DFT results

amorphous gallium-zinc oxide (1:5 Ga:Zn), O atom (bonded to 2 Ga and 2 Zn at 1.86 to 2.30 Å), defect-free, quenched sample 7 | r²SCAN (remark: such values missed their lab check; a learned potential made the glass) | quadrupole coupling C_Q of ¹⁷O: -3.49 MHz | field-gradient asymmetry η: 0.69
4H-carborundum (P63mc), V_C-N_C, on the hexagonal site of C and the quasi-cubic site of C, net spin 0 μB at charge +1 and 1 μB at charge 0, in a metastable form at charge +1 | DD-r²SCAN (remark: such values missed their lab check) | vertical emission energy if radiative (electron capture at charge +1): 1.15 eV | vertical photoionization energy (electron release from charge 0): 2.31 eV | vertical emission energy if radiative (hole capture at charge 0): 1.19 eV | vertical photoionization energy (hole release from charge +1): 2.35 eV
CH3CH(CH3)NCHCH3 adsorbed on the Co/Si-terminated CoSi2(110) surface | rev-vdW-DF2 (remark: this method missed its lab check) | adsorption energy (negative if bound): -1.69 eV | formation energy (against CH4(g), NH3(g) and H2(g)): 2.83 eV
short-circuited metal-insulator-metal stack (metal: Ag(001), insulator: wurtzite AlN(0001)), 8 cation planes thick, fcc Ag strained to fit the film, abrupt single-domain model, planes counted from the interface that the polarization points away from | r²SCAN+rVV10 (remark: not checked against measurements; the electrode is strained by up to 7.0%; an electrode reconstructed) | mean cation Bader charge in cation plane 7: 2.40 e | mean cation Bader charge in cation plane 8: 2.22 e